Simulation summary

According to r²SCAN, ZrTa3Ru4 (space group Pmmm) has a shortest Ta–Ru distance of 2.65 Å and a shortest Zr–Ru distance of 2.75 Å. At the r²SCAN+U level, CrCl2 (space group P21/c) shows a shortest Cr–Cl distance of 2.39 Å. According to r²SCAN, Hf2RhCu (space group P4/mmm) has a shortest Hf–Cu distance of 2.81 Å and a shortest Hf–Rh distance of 2.81 Å. According to r²SCAN, BGe2Pt8 (space group C2/m) has a shortest Pt–B distance of 2.10 Å and a shortest Pt–Ge distance of 2.43 Å. At the r²SCAN level, Dy (space group R-3m) shows a first-neighbor distance r(Dy–Dy) of 3.53 Å. According to r²SCAN, CuPbSe3Y (space group Cmcm) has a shortest Cu–Se distance of 2.44 Å, a shortest Y–Se distance of 2.86 Å and a shortest Pb–Se distance of 3.13 Å. At the r²SCAN+rVV10 level, C10H20N2NiS4 (space group P21/c) shows a shortest H–C distance of 1.09 Å, a shortest N–C distance of 1.32 Å, a shortest C–S distance of 1.72 Å and a shortest Ni–S distance of 2.19 Å. According to r²SCAN, Mg3Ni2In2 (space group R-3m) has a shortest Ni–In distance of 2.60 Å, a shortest Mg–Ni distance of 2.67 Å and a first-neighbor distance r(Mg–Mg) of 2.87 Å.